DFT results

BLYP run on (001) KNaTe surface (Pnma), 14.1 Å thick film finished: CBM depth below vacuum = 1.01 eV
PBEsol run on B2 AuZn (Pm-3m) finished: N(E) within ~0.4 eV of EF = 0.242 states/eV per atom